tetragonal intermetallic RhCu₂In (P4/mmm), Hg replacing In, 1-in-8 replacement by vdW-DF-cx => density of states N(E) averaged over approximately EF ± 0.4 eV 0.302 states/eV per atom
orthorhombic intermetallic TiCoAl (Cmcm), (001) face, 6.0 Å thick film by DFT (PBEsol) => theoretical bandgap energy 0.00 eV